Simulation summary

transition-state theory on HSE06-D3(BJ)//r2SCAN+rVV10 run on HfO₂ (amorphous, 6.7 surface F per nm²), reaction HfCl4 → HfCl3* + Cl* at a full inhibitor layer of aniline (bound by aniline → aniline*; 3.3 per nm²), less one molecule per cell,, 10 Pa gas pressure, 1.19 nm² cell (remark: not checked against measurements; a lower path may exist; from a constrained structure, not a true saddle; in the adsorbed product the ligand only bridges to the surface; one patch of a glass that a learned potential made; the product can fall back, so it assumes a further step that takes 1 s; the rate leaves out the wait in a deeper state, so may be far too fast; the slab has a lower form; the top may be a constrained point on the way into the layer; the top of the way in, as none of the reaction's own was located; with estimated vibrations) finished: log₁₀ of the net reaction rate per surface site (s⁻¹) at 150 °C, side reactions ignored = 4.1, log₁₀ of the net reaction rate per surface site (s⁻¹) at 250 °C, side reactions ignored = 4.0, log₁₀ of the net reaction rate per surface site (s⁻¹) at 350 °C, side reactions ignored = 3.1
transition-state theory on optB88-vdW//r2SCAN+rVV10 run on amorphous SiO₂ surface with an OH density of 4.1 nm⁻², reaction O-H* + Ta(NtBu)(NMe2)3 → O-Ta(NHtBu)(NMe2)3* (Ta(NtBu)(NMe2)3 = (tert-butylimido)tris(dimethylamido)tantalum) at a full inhibitor layer of (dimethylamino)trimethylsilane (bound by SiMe3(NMe2) + H* → SiC3H9* + C2H7N; 2.8 per nm²), less one molecule per cell,, 10 Pa gas pressure, 1.45 nm² cell (remark: not checked against measurements; one patch of a glass that a learned potential made; the product can fall back, so it assumes a further step that takes 1 s; the slab has a lower form; with estimated vibrations) finished: log₁₀ of the net reaction rate per surface site (s⁻¹) at 150 °C, side reactions ignored = -0.5, log₁₀ of the net reaction rate per surface site (s⁻¹) at 250 °C, side reactions ignored = -3.8, log₁₀ of the net reaction rate per surface site (s⁻¹) at 350 °C, side reactions ignored = -5.9
transition-state theory on r2SCAN+rVV10 run on bare (100) face of TiN, reaction [C5H7O2]* + Mo(cht)(CO)3 → [C5H7O2]Mo(cht)(CO)2* + CO (Mo(cht)(CO)3 = tricarbonyl(cycloheptatriene)molybdenum) at a full inhibitor layer of acetylacetone (enol) (bound by Hacac → C5H7O2* + ½ H2; 3.4 per nm²), less one molecule per cell,, 10 Pa gas pressure, 1.78 nm² cell (remark: not checked against measurements; a spectator ligand has slipped on or left its metal; with estimated vibrations) finished: log₁₀ of the net reaction rate per surface site (s⁻¹) at 150 °C, side reactions ignored = -16.0, log₁₀ of the net reaction rate per surface site (s⁻¹) at 250 °C, side reactions ignored = -13.5, log₁₀ of the net reaction rate per surface site (s⁻¹) at 350 °C, side reactions ignored = -11.8
transition-state theory on rev-vdW-DF2//r2SCAN+rVV10 run on clean (111) surface of copper, reaction [C4H9S]* + Ru(chd)(CO)3 → [C4H9S]Ru(chd)(CO)2* + CO (Ru(chd)(CO)3 = tricarbonyl(1,3-cyclohexadiene)ruthenium) at a full inhibitor layer of butanethiol (bound by BuSH → C4H9S* + ½ H2; 6.1 per nm²), 10 Pa gas pressure, 1.48 nm² cell (remark: not checked against measurements; from a constrained structure, not a true saddle; the final products' energy is unknown; with estimated vibrations) finished: log₁₀ of the net reaction rate per surface site (s⁻¹) at 150 °C, side reactions ignored = -87.7, log₁₀ of the net reaction rate per surface site (s⁻¹) at 250 °C, side reactions ignored = -71.3, log₁₀ of the net reaction rate per surface site (s⁻¹) at 350 °C, side reactions ignored = -60.1
transition-state theory on optB88-vdW//r2SCAN+rVV10 run on clean (0001) surface of ruthenium, reaction [C2H3O2]* + CoCp2 → C5H5* + [C2H3O2]Co(C5H5)* (CoCp2 = bis(cyclopentadienyl)cobalt) at a full inhibitor layer of acetic acid (bound by AcOH → C2H3O2* + ½ H2; 7.6 per nm²), 10 Pa gas pressure, 1.57 nm² cell (remark: not checked against measurements; from a constrained structure, not a true saddle; the final products' energy is unknown; with estimated vibrations) finished: log₁₀ of the net reaction rate per surface site (s⁻¹) at 150 °C, side reactions ignored = -59.3, log₁₀ of the net reaction rate per surface site (s⁻¹) at 250 °C, side reactions ignored = -48.2, log₁₀ of the net reaction rate per surface site (s⁻¹) at 350 °C, side reactions ignored = -40.5
transition-state theory on optB88-vdW//r2SCAN+rVV10 run on clean (110) surface of tungsten, reaction Mo(NtBu)2(NMe2)2 → Mo(NtBu)2(NMe2)* + NMe2* (Mo(NtBu)2(NMe2)2 = bis(tert-butylimido)bis(dimethylamido)molybdenum) at a full inhibitor layer of butanethiol (bound by BuSH → C4H9S* + ½ H2; 6.1 per nm²), 10 Pa gas pressure, 1.48 nm² cell (remark: not checked against measurements; a surface atom is drawn up, over an unknown barrier; from a constrained structure, not a true saddle; the final products' energy is unknown; with estimated vibrations) finished: log₁₀ of the net reaction rate per surface site (s⁻¹) at 150 °C, side reactions ignored = -106.2, log₁₀ of the net reaction rate per surface site (s⁻¹) at 250 °C, side reactions ignored = -87.2, log₁₀ of the net reaction rate per surface site (s⁻¹) at 350 °C, side reactions ignored = -74.2
transition-state theory on HSE06-D3(BJ)//r2SCAN+rVV10 run on amorphous Al2O3 with 7.2 OH per nm², reaction O-H* + MoO2(acac)2 → O-MoO2(acac)* + Hacac (MoO2(acac)2 = bis(acetylacetonato)dioxomolybdenum) at a full inhibitor layer of acetic acid (bound by AcOH + OH* → C2H3O2* + H2O; 5.4 per nm²), 1.11 nm² cell, gas at 10 Pa (remark: not checked against measurements; crowded by its periodic images; one patch of a glass that a learned potential made; the inhibitors move aside, over an unknown barrier; the reference layer relaxed to a lower form; the slab has a lower form; with estimated vibrations) finished: log₁₀ of the net reaction rate per surface site (s⁻¹) at 150 °C, side reactions ignored = -26.6, log₁₀ of the net reaction rate per surface site (s⁻¹) at 250 °C, side reactions ignored = -22.4, log₁₀ of the net reaction rate per surface site (s⁻¹) at 350 °C, side reactions ignored = -19.5